Computed values

With AM05, we obtain for Zr2AuAg (space group Pmmm) (in the Zr2AuZn lattice) a calculated E_gap of 0.0 eV.
Calculations on Fe2GaV (space group Fm-3m) (-2.25% biaxial strain in the (001) plane) with DFT-HSE06 yield a calculated E_gap of 0.9 eV.
With M05-2X, we obtain for GaAl3P3Sb (space group Amm2) a calculated E_gap of 3.0 eV.
Calculations on Ti6ZnSb2 (space group P-62m) with DFT-HSE06 yield a calculated E_gap of 0.0 eV.